We ran r²SCAN on an O atom (bonded to 4 In; 3.59 Å from the defect) at an O vacancy (charge 0; the missing O was bonded to 1 In and 2 Zn; nearest metals Zn at 1.9 Å, In at 1.9 Å, Zn at 2.3 Å, Ga at 2.8 Å and Ga at 3.0 Å) in amorphous InGaZnO4 (remark: not checked against measurements; a learned potential made the glass; with the core hole its sign may differ) and found that its initial-state O 1s binding energy relative to the average for oxygen in the defect-free film is -0.20 eV and its initial-state O 1s core-level binding energy shift relative to the same atom in the defect-free structure is -0.20 eV.